Computed values

Crystal  Symmetry  Method  Result
Ta2V4Co3C3  C2/c  DFT-r2SCAN  worst-axis resistivity scaling figure of merit ρ0 × λ 25.9 ×10⁻¹⁶ Ω m²; charge-current spin polarization Pj 3 %
MgNi₁₅Al₄  P4/mmm  DFT-r2SCAN  worst-axis resistivity scaling figure of merit ρ0 × λ 18.4 ×10⁻¹⁶ Ω m²; charge-current spin polarization Pj 6 %
La₂Ni₃AgGe₄  P4̄m2  DFT-r2SCAN  worst-axis resistivity scaling figure of merit ρ0 × λ 21.5 ×10⁻¹⁶ Ω m²
Y₃Mg₃Ag₂Au  P6̄2m  DFT-r2SCAN  worst-axis resistivity scaling figure of merit ρ0 × λ 24.6 ×10⁻¹⁶ Ω m²
Sc₃Pd₁₂Ga  P4/mmm  DFT-r2SCAN  worst-axis resistivity scaling figure of merit ρ0 × λ 20.2 ×10⁻¹⁶ Ω m²
Y₄Pt₅Zn  C2/m  DFT-r2SCAN  worst-axis resistivity scaling figure of merit ρ0 × λ 31.2 ×10⁻¹⁶ Ω m²
BaMgPd2Ga2  P-3m1  DFT-r2SCAN  worst-axis resistivity scaling figure of merit ρ0 × λ 50.4 ×10⁻¹⁶ Ω m²
Fe₂Ni₆Ge  C2/m  DFT-r2SCAN  worst-axis resistivity scaling figure of merit ρ0 × λ 16.4 ×10⁻¹⁶ Ω m²; charge-current spin polarization Pj 85 %
Ti₂VAl  Cmcm  DFT-r2SCAN  worst-axis resistivity scaling figure of merit ρ0 × λ 32.6 ×10⁻¹⁶ Ω m²; charge-current spin polarization Pj -25 %
Cu₄Au₃Al  Immm  DFT-r2SCAN  worst-axis resistivity scaling figure of merit ρ0 × λ 16.0 ×10⁻¹⁶ Ω m²
Sc₅Co₄Ni  P4/mmm  DFT-r2SCAN  worst-axis resistivity scaling figure of merit ρ0 × λ 17.0 ×10⁻¹⁶ Ω m²; charge-current spin polarization Pj 59 %
La2Pt6AlSi  Pmmn  DFT-r2SCAN  worst-axis resistivity scaling figure of merit ρ0 × λ 26.9 ×10⁻¹⁶ Ω m²
MgPd₆Ag₃  P2₁/m  DFT-r2SCAN  worst-axis resistivity scaling figure of merit ρ0 × λ 16.1 ×10⁻¹⁶ Ω m²
Y3CuS  Pnma  DFT-r2SCAN  worst-axis resistivity scaling figure of merit ρ0 × λ 123 ×10⁻¹⁶ Ω m²
Mg₂RhPt  P4/mmm  DFT-r2SCAN  worst-axis resistivity scaling figure of merit ρ0 × λ 16.1 ×10⁻¹⁶ Ω m²
Ta2Ga3Al4  C2/m  DFT-r2SCAN  worst-axis resistivity scaling figure of merit ρ0 × λ 29.1 ×10⁻¹⁶ Ω m²
ordered Ba₀.₇₅Ca₀.₂₅Zn  P4/mmm  DFT-r2SCAN  worst-axis resistivity scaling figure of merit ρ0 × λ 22.9 ×10⁻¹⁶ Ω m²
ScTa₂Ru₃  P4/mmm  DFT-r2SCAN  worst-axis resistivity scaling figure of merit ρ0 × λ 43.1 ×10⁻¹⁶ Ω m²; charge-current spin polarization Pj 4 %
NiRuSn₄  I4/mcm  DFT-r2SCAN  worst-axis resistivity scaling figure of merit ρ0 × λ 22.2 ×10⁻¹⁶ Ω m²
YMg₂Au₃  P3̄m1  DFT-r2SCAN  worst-axis resistivity scaling figure of merit ρ0 × λ 20.9 ×10⁻¹⁶ Ω m²
SrPd₂Si₂  P4/nmm  DFT-r2SCAN  worst-axis resistivity scaling figure of merit ρ0 × λ 35.5 ×10⁻¹⁶ Ω m²
Ti3Pd2Al2  R-3m  DFT-r2SCAN  worst-axis resistivity scaling figure of merit ρ0 × λ 33.2 ×10⁻¹⁶ Ω m²; charge-current spin polarization Pj -15 %
VMo₂B₂  Cmmm  DFT-r2SCAN  worst-axis resistivity scaling figure of merit ρ0 × λ 14.3 ×10⁻¹⁶ Ω m²
La₂Pd₃Zn₂  C2/m  DFT-r2SCAN  worst-axis resistivity scaling figure of merit ρ0 × λ 23.7 ×10⁻¹⁶ Ω m²